Simulation summary

RbAgCdTe2 (I-4m2) was studied in DFT-PBEsol, where its E_f equals -0.54 eV atom⁻¹.
Bi2GeS (#122) was studied in DFT (LDA) (remark: doubtful: it relaxed to a cell whose proportions differ from the given one's by over 8%), where its E_f equals 0.25 eV atom⁻¹.
ordered Cs0.2K0.2Na0.6H (#8) was studied in DFT-PBEsol, where its E_f equals -0.16 eV atom⁻¹.
Within PET-MAD-S 1.6 (machine-learned potential), MgHg3SeTe3 (R3m) is found to have an E_f of -0.48 eV atom⁻¹.
Nb3HfCN3 (#221) was studied in PET-OMAD-S (machine-learned potential), where its E_f equals -1.25 eV atom⁻¹.
calcium vanadium oxide (Ca2VO4) (#139) was studied in DFT-r2SCAN, where its E_f equals -3.06 eV atom⁻¹.
Within PET-OMat-S (machine-learned potential), intermetallic YMnAl2 (#63) is found to have an E_f of -0.32 eV atom⁻¹.
ordered CsNbTe0.5S0.5Se2 (#1) was studied in r2SCAN-L (remark: doubtful: it includes the strain energy of another functional's geometry), where its E_f equals -1.00 eV atom⁻¹.
intermetallic V2Fe (#164) was studied in DFT (LDA), where its E_f equals -0.25 eV atom⁻¹.
calcium indium sulfide (Ca2In2S5) (#164) was studied in DFT (LDA), where its E_f equals -1.38 eV atom⁻¹.
palladium platinum silicide (Pd5Pt3Si4) (#121) was studied in TM, where its E_f equals -0.66 eV atom⁻¹.
Within DFT-PBEsol, ordered W1.5Mo0.5Ru (#123) is found to have an E_f of 0.22 eV atom⁻¹.
Within DFT-r2SCAN, intermetallic NbNiRhAl3 (#139) is found to have an E_f of -0.71 eV atom⁻¹.
Within optB86b-vdW, lead magnesium sulfide (Pb4MgS5) (#166) (remark: doubtful: it includes the strain energy of another functional's geometry) is found to have an E_f of -0.84 eV atom⁻¹.
Mn2FeSn (F-43m) was studied in DFT-HSE06, where its E_f equals 0.17 eV atom⁻¹.
Sn2SSe2Te (P3m1) was studied in rVV10, where its E_f equals -0.26 eV atom⁻¹.